DFT results

Compound, Space group, measured, Theory, E_B of the lowest-lying direct exciton [eV], Excitation energy of the lowest-lying bright excitonic state [eV], Refractive index at 589 nm including excitonic effects
Kr, "P63/mmc, no. 194", "Kr (solid, Fm-3m): exciton binding energy 1.5 eV (Frenkel exciton, gap minus lowest exciton energy), refractive index 1.346 (at 546.1 nm, solid at the triple point)", HSE06+BSE, 2.011, 6.637, 1.452